| Formula | System | Functional | Remark | Result |
|---|---|---|---|---|
| Ge(001)-(2×1) with all other surface sites capped by H | reaction SiH3Cl(g) → SiH2Cl* + H* (dissociative adsorption) at the two atoms of one dimer (bare Ge and bare Ge), 2.56 nm² supercell | transition-state theory on HSE06-D3(BJ)//r2SCAN+rVV10 with a ωB97M-V cluster correction | r2SCAN+rVV10 missed its lab check on barriers | log10 of the reaction rate per free site in s⁻¹ from the gas at 1 Torr and 300 °C 0.2; log10 of the reaction rate per free site in s⁻¹ from the gas at 1 Torr and 400 °C 0.5; log10 of the reaction rate per free site in s⁻¹ from the gas at 1 Torr and 500 °C 0.7; log k (base 10, s⁻¹) referenced to the adsorbed state, T = 300 °C 6.2; log k (base 10, s⁻¹) referenced to the adsorbed state, T = 400 °C 7.1; log k (base 10, s⁻¹) referenced to the adsorbed state, T = 500 °C 7.7 |
| amorphous phase of In-Ga-Zn-O with 5:1:3 cation stoichiometry | In atom (bonded to 6 O at 2.12 to 2.38 Å), defect-free quenched configuration #1 | LAK on r2SCAN geometries | such values missed their lab check, which had only other elements; a learned potential made the glass; the sign means little, as η is near 1 | C_Q(¹¹⁵In) 148 MHz |